{"formula": "isolated system of one neutral rhodium atom and one neutral iridium atom", "case": "lowest electronic state found, relative to the separated-atom limit", "xc": "scalar-relativistic LDA", "remark": "not checked against measurements", "pair interaction energy at an interatomic distance of 0.4 Å [eV]": 7783.5, "pair interaction energy at an interatomic distance of 0.45 Å [eV]": 5390.0, "pair interaction energy at an interatomic distance of 0.5 Å [eV]": 3821.7, "pair interaction energy at an interatomic distance of 0.6 Å [eV]": 2071.8, "pair interaction energy at an interatomic distance of 0.7 Å [eV]": 1185.8, "pair interaction energy at an interatomic distance of 0.8 Å [eV]": 687.3}
{"formula": "an isolated pair of neutral Li and Sr atoms", "case": "lowest electronic state found, relative to the separate atoms", "xc": "scalar-relativistic PBE0", "remark": "not checked against measurements", "pair interaction energy at an interatomic distance of 0.35 Å [eV]": 733.4, "pair interaction energy at an interatomic distance of 0.4 Å [eV]": 537.4, "pair interaction energy at an interatomic distance of 0.45 Å [eV]": 397.7, "pair interaction energy at an interatomic distance of 0.5 Å [eV]": 298.4, "pair interaction energy at an interatomic distance of 0.6 Å [eV]": 176.9, "pair interaction energy at an interatomic distance of 0.7 Å [eV]": 112.6}
{"formula": "an isolated pair of neutral Ca and Zr atoms", "case": "lowest electronic state found, relative to the separate atoms", "xc": "scalar-relativistic Hartree-Fock", "remark": "not checked against measurements", "pair interaction energy at an interatomic distance of 0.25 Å [eV]": 8567.4, "pair interaction energy at an interatomic distance of 0.3 Å [eV]": 5654.8, "pair interaction energy at an interatomic distance of 0.35 Å [eV]": 3945.8, "pair interaction energy at an interatomic distance of 0.4 Å [eV]": 2724.1, "pair interaction energy at an interatomic distance of 0.45 Å [eV]": 1939.9, "pair interaction energy at an interatomic distance of 0.5 Å [eV]": 1429.5}
{"formula": "isolated system of one neutral rubidium atom and one neutral technetium atom", "case": "lowest electronic state found, relative to the separated-atom limit", "xc": "scalar-relativistic r²SCAN", "remark": "not checked against measurements; the basis may hold a barely bound electron too tightly", "pair interaction energy at an interatomic distance of 0.35 Å [eV]": 6556.0}